With r2SCAN, we obtain for rhombohedral Ga4Al3P6As in R3m (ε_biax = +0.5% in the (10-10) plane) an average volume per atom of 20.8 Å³/atom.
With PBE0, we obtain for In4Al2NAs5 in P3m1 (-3% biaxial strain in the (0001) plane) (remark: doubtful: the run may have ended in a false, metastable or unconverged electronic or spin state) a calculated energy gap of 0.58 eV.
With PBEsol, we obtain for orthorhombic AgFe2GaTe4 in Aem2 (remark: not the ground state) a D(E) averaged from about 0.4 eV below to about 0.4 eV above EF of 0.965 states/eV per atom, a spin polarisation of the electronic states near the Fermi level of -52.66 %, a largest local spin magnetic moment μ_spin of 2.864 Bohr magnetons and an energy relative to the I-42m ordering of 5.807 meV per atom.
With r²SCAN+rVV10, we obtain for monoclinic HfSnPt2S8 in P2/m a smallest first-neighbour distance of hafnium of 2.531 Å and a maximum first-shell bond length around hafnium of 2.567 Å.
With PBEsol, we obtain for rhombohedral In5BAlN7 in R3m (remark: doubtful) a me* of 0.31 m₀.
Calculations on orthorhombic Ni5PtSi3 in Amm2 with r2SCAN yield a D(E) averaged from about 0.2 eV below to about 0.2 eV above EF of 0.238 states/eV per atom.
Calculations on monoclinic TiMo in C2/m with LDA (remark: doubtful: it includes the strain energy of another functional's geometry) yield a ΔHf of -0.12 eV per atom.
Calculations on Ti2AlN in P63/mmc (-0.8% uniaxial strain along [0001]) with PET-OMat-S (machine-learned potential) yield an E(ε) − E(0) of 0.665 meV per atom and a uniaxial stress (tension positive) of -1.983 GPa.
With AM05, we obtain for tetragonal Ca2Au4GaGe3 in P-4m2 (under 8 GPa) an average volume per atom of 18.7 Å³/atom.
Calculations on trigonal Cr6SnSi in P3 with SCAN+rVV10 yield a D(E) averaged from about 0.4 eV below to about 0.4 eV above EF of 0.786 states/eV per atom.
Calculations on CoFe in R-3m with PBEsol (remark: doubtful) yield a D(E) averaged from about 0.2 eV below to about 0.2 eV above EF of 1.380 states/eV per atom and a spin polarisation of the electronic states near the Fermi level of -19.55 %.
With PBEsol, we obtain for trigonal Ta2CrSi2C5 in P3m1 (remark: doubtful) a D_calc of 7.404 g cm⁻³, a mean nearest-neighbour distance of 1.953 Å, an a of 3.194 Å, a unit cell dimension c of 26.92 Å and a mean bond length between the Cr site and its 4 nearest neighbours of 1.939 Å.
With PBEsol, we obtain for KNaLiNiO2 in I-4m2 an a of 4.382 Å, a unit cell dimension c of 9.109 Å, a D_calc of 3.033 g cm⁻³ and a mean nearest-neighbour distance of 2.093 Å.
With r2SCAN, we obtain for ZrCr2MnO8 in Cm a mean bond length between the Zr site and its 6 nearest neighbours of 2.062 Å.
Calculations on cubic YPo in Fm-3m with HSE06 yield a D(E) averaged from about 0.2 eV below to about 0.2 eV above EF of 0.548 states/eV per atom and a mean Fermi velocity ⟨vF⟩ of 8.422 10⁵ m/s.
Calculations on orthorhombic MnAu5 in Cmmm with BEEF-vdW yield a D(E) averaged from about 0.2 eV below to about 0.2 eV above EF of 0.375 states/eV per atom, a spin polarisation of the electronic states near the Fermi level of -25.46 % and a largest local spin magnetic moment μ_spin of 4.049 Bohr magnetons.